Compound  Symmetry  System  Method  Remark  Result
Re  P63/mmc  free-standing (10-11) nanofilm (thickness 0.42 nm), slab of 4 atomic layers cleaved to leave Re 0.35 Å above the underlying plane on each face  PBEsol on rescaled r²SCAN geometries  this method missed its lab check on elements' work functions  work function 4.92 eV
amorphous 1:2:1 indium-gallium-zinc oxide  -  O atom (bonded to 2 Ga and 1 Zn; 2.65 Å from the defect) at an O vacancy (charge +2; the missing O was bonded to 2 In, 1 Ga and 1 Zn; nearest metals In at 2.3 Å, In at 2.5 Å, Ga at 2.5 Å, Zn at 2.5 Å and In at 3.3 Å)  HSE06 on r²SCAN geometries  such values missed their lab check; a learned potential made the glass  ¹⁷O quadrupolar coupling constant C_Q 5.38 MHz
a Ge dangling bond (backed by two Si and one Ge) near the interface of SiO2 on relaxed Si0.75Ge0.25(001)  -  0.9 Å into the Si0.75Ge0.25 from interface 1, total charge 0, reaction: Ge• + H2 → Ge-H + H  HISS  one path at one site in one model; an end point may not be fully relaxed; the same calculation in HSE06 missed its lab check  ΔE of reaction, isolated reactants to isolated products 1.19 eV
the gas-phase dissociative ionization e⁻ + CoCp(CO)(SMe2) → Co(CO)(SMe2) + Cp⁺ + 2 e⁻  -  -  PBE0-D3(BJ)//ωB97X-D3(BJ)  not checked against measurements; the double hybrid and the other functionals disagree; a ground state's spin is unsure  0 K thermochemical limit for the reaction 11.28 eV